First-principles data

CoNiCuAl3 (Pmmm), 1 + 1 superlattice by SOGGA => calculated band gap E_g 0.00 eV